Simulation summary

Compound & System & Functional & Remark & Result \\
\hline
amorphous SiO2 with an Ir3Hf overlayer & - & r2SCAN with HSE06 band edges & a learned potential made the glass; doubtful & Φ_Bp 4.917 eV \\
R-3m MoB2(10-14) on I-42m Zr3GeO8(101) & - & r2SCAN+rVV10 & - & shortest nearest-neighbour distance across the interface 1.40 Å; potential step due to the interface dipole 1.48 eV \\
monolayer SnSe on Mg(10-10) & - & r2SCAN+rVV10 with HSE06 band edges & this method failed a lab check: a barrier's change between two contacts, against spectra & Φ_Bn 0.386 eV; Φ_Bp 1.159 eV \\
amorphous Al0.9Mg0.1O1.45/4H-SiC heterojunction & - & dielectric-dependent PBE0 & a learned potential made the glass & theoretical gate dielectric bandgap 7.085 eV \\
Ge/Al0.6875Ga0.3125As0.6875P0.3125 on Ge(110) & - & HSE06 with spin–orbit coupling & - & valence band lineup (Ge measured from Al0.6875Ga0.3125As0.6875P0.3125) 1.158 eV; theoretical bandgap of Ge 0.716 eV; theoretical bandgap of Al0.6875Ga0.3125As0.6875P0.3125 1.962 eV \\
ThSe(100) on top of WC(10-10) & - & r2SCAN+rVV10 & - & ideal work of separation (W_sep) 3.82 J m-2; shortest nearest-neighbour distance across the interface 2.70 Å; contact potential difference -2.62 eV \\
Sc3CoC4/CdSe(10-10) & - & r2SCAN with HSE06 band edges & this method failed its lab check & Φ_Bn 0.11 eV; Φ_Bp 1.30 eV \\
Nb3Au/ZnTe(110) & - & r2SCAN & - & interface energy E_int 0.92 J m-2 \\
2D heterostructure HfSe3/MoS2 & - & r2SCAN+rVV10 with HSE06 band edges & - & conduction band lineup (HfSe3 measured from MoS2) -0.501 eV \\
Mo2N(001) on top of Ba2HfS4(001) & - & r2SCAN+rVV10 & this method failed a lab check: work of separation & ideal work of separation (W_sep) 1.26 J m-2 \\
Fm-3m LaS(100) on Fddd SrN6(011) & - & r2SCAN+rVV10 & - & shortest nearest-neighbour distance across the interface 2.69 Å; potential step due to the interface dipole -0.51 eV \\
OsAl2(101) on top of HfSiO4(101) & - & r2SCAN+rVV10 & - & ideal work of separation (W_sep) 2.38 J m-2; shortest nearest-neighbour distance across the interface 1.80 Å; potential step due to the interface dipole 1.87 eV \\
ZrN/AlGaN2(0001) & - & r2SCAN & - & interface energy E_int 0.77 J m-2 \\
CuS(0001) on top of Mo5Si3(110) & - & r2SCAN+rVV10 & - & ideal work of separation (W_sep) 2.82 J m-2; shortest nearest-neighbour distance across the interface 2.27 Å; contact potential difference -0.71 eV \\
amorphous Mg0.9Ge0.1O1.1/InGaAs2 heterojunction & - & r2SCAN & a learned potential made the glass; this method failed its lab check & volumetric mass density of the gate dielectric 3.150 g/cc; optical dielectric constant of the insulator 2.889 \\
Te replacing Ge or Si at the interface between Ge and the Si(110) substrate & 2D concentration of 1.59×10¹⁴ atoms per cm² & r2SCAN & - & substitutional impurity energy in the bulk of the silicon, referenced to the principal interfacial site 0.13 eV; relative energy when substituting for Si in the 5th Si atomic layer (main interface site = 0) 0.14 eV; E(Si site, 3rd atomic layer of Si) − E(main interface site) 0.17 eV; energy difference ΔE (substitutional site in the 2nd Si atomic plane minus main interfacial site) 0.21 eV; energy with respect to the main interfacial site when replacing Si in the first atomic layer of silicon 0.23 eV; energy with respect to the main interfacial site when replacing Ge in the first atomic layer of germanium 0.07 eV \\